Calculated properties

When a (010)-oriented surface of Ni4InSb (space group Cmcm) is calculated with RPBE, the RPBE adsorption energy of COOH is -0.16 eV, the RPBE adsorption energy of HCOO is -0.91 eV and the E_ads(COOH) − E_ads(HCOO) (RPBE) is 0.752 eV.